TM run on NbMoPd (P4/nmm, No. 129), -1% (001) biaxial strain finished: DOS near EF (about ±0.2 eV) = 0.659 states/eV per atom, total energy per atom referenced to zero strain = 3.358 meV/atom, average in-plane stress (tensile positive) = -3.305 GPa
vdW-DF2 run on TiMoSi2C4 (P3m1), at 16 GPa finished: DOS near EF (about ±0.2 eV) = 0.241 states/eV per atom
PBEsol run on ordered Zr0.25Hf0.75C (Pmmm, No. 47), in the ZrNb3C4 lattice finished: DOS near EF (about ±0.2 eV) = 0.137 states/eV per atom
r2SCAN+SOC run on Hf2Ti3Pt (R-3m, No. 166) finished: DOS near EF (about ±0.2 eV) = 1.224 states/eV per atom
vdW-DF-cx run on ordered Mo0.625W0.375 (P4/mmm, No. 123), in the Ta5W3 lattice finished: DOS near EF (about ±0.2 eV) = 0.545 states/eV per atom
r2SCAN run on MgYAg2 (Fm-3m, No. 225) finished: DOS near EF (about ±0.2 eV) = 0.690 states/eV per atom, average Fermi velocity = 5.370 10⁵ m/s, arithmetic mean of the Voigt and Reuss shear moduli = 18.38 GPa, VRH Young's modulus = 50.79 GPa, C11 = 93.09 GPa, C12 = 61.01 GPa
PBEsol run on BaInGa3 (I-4m2, No. 119) finished: DOS near EF (about ±0.2 eV) = 0.242 states/eV per atom, arithmetic mean of the Voigt and Reuss shear moduli = 30.70 GPa, VRH Young's modulus = 76.60 GPa, C11 = 78.20 GPa, C12 = 33.36 GPa, C13 = 35.82 GPa
r2SCAN+SOC run on Y5Mg (P-6m2, No. 187) finished: DOS near EF (about ±0.2 eV) = 1.741 states/eV per atom
PBEsol+SOC run on Hf2AgGa (Fm-3m, No. 225) finished: DOS near EF (about ±0.2 eV) = 0.448 states/eV per atom, average Fermi velocity = 2.237 10⁵ m/s
r2SCAN+SOC run on SrLaAg2Ge2 (P-3m1, No. 164) finished: DOS near EF (about ±0.2 eV) = 0.563 states/eV per atom
LDA run on HfSc3Ir2 (Fmm2, No. 42) finished: DOS near EF (about ±0.2 eV) = 1.210 states/eV per atom
r2SCAN+D4 run on In2Sb2SeSTe4 (P2/m, No. 10) finished: DOS near EF (about ±0.2 eV) = 0.323 states/eV per atom
PBEsol run on ruthenium monosilicide (P4/nmm, No. 129), in the PtSi lattice finished: DOS near EF (about ±0.2 eV) = 0.967 states/eV per atom, average Fermi velocity = 2.506 10⁵ m/s, spin polarization around the Fermi energy = -3.09 %, largest atomic spin magnetic moment = 0.239 μB
HSE06 run on TiAg3 (P6_3/mmc, No. 194), -1% (0001) biaxial strain finished: DOS near EF (about ±0.2 eV) = 0.442 states/eV per atom, spin polarization around the Fermi energy = 11.82 %, largest atomic spin magnetic moment = 1.538 μB
r2SCAN run on Ti2Mo2Ru (I4/mmm, No. 139) finished: DOS near EF (about ±0.2 eV) = 0.469 states/eV per atom
rVV10 run on HfZrPtSe6 (P3m1, No. 156), sheared by +1.12% between the [11-20] and [1-100] axes finished: DOS near EF (about ±0.2 eV) = 0.098 states/eV per atom, total energy per atom referenced to zero strain = 0.431 meV/atom, shear stress = 0.498 GPa
mBEEF run on VPd2Cu (P4/mmm, No. 123) finished: DOS near EF (about ±0.2 eV) = 0.813 states/eV per atom, average Fermi velocity = 3.647 10⁵ m/s
PBEsol run on La2AsS (P4/mmm) finished: DOS near EF (about ±0.2 eV) = 0.391 states/eV per atom, average Fermi velocity = 6.409 10⁵ m/s, arithmetic mean of the Voigt and Reuss shear moduli = 44.64 GPa, VRH Young's modulus = 112.9 GPa, C11 = 135.1 GPa, C12 = 79.97 GPa
r2SCAN run on WGeSi (I4mm, No. 107) finished: DOS near EF (about ±0.2 eV) = 0.103 states/eV per atom
r2SCAN run on NbIr (Cmmm, No. 65) finished: DOS near EF (about ±0.2 eV) = 0.760 states/eV per atom, average Fermi velocity = 4.413 10⁵ m/s
PBEsol run on BaAlAgGe2 (I-4m2, No. 119), in the BaMgAgGe2 lattice finished: DOS near EF (about ±0.2 eV) = 0.442 states/eV per atom, direction-averaged Drude plasma frequency = 3.249 eV, ħω_p,ab = 3.202 eV, Drude plasma frequency for light polarized along c = 3.342 eV, direction-averaged ρλ = 22.41 10⁻¹⁶ Ω m², product of resistivity and electron mean free path in the ab plane = 23.47 10⁻¹⁶ Ω m²
OFR2 run on Ta2SiC (Imm2, No. 44), in the W2SiC lattice finished: DOS near EF (about ±0.2 eV) = 0.312 states/eV per atom, average Fermi velocity = 3.451 10⁵ m/s
LDA run on PdAl2Se4 (I-42m, No. 121) finished: DOS near EF (about ±0.2 eV) = 0.605 states/eV per atom
LAK run on Pb2CGe (P6_3mc, No. 186) finished: DOS near EF (about ±0.2 eV) = 0.303 states/eV per atom